| compound | space group | system | functional | ionization energy [eV] |
|---|---|---|---|---|
| Hg3Te4Zn | I-42m | (001) surface | r2SCAN | 5.27 |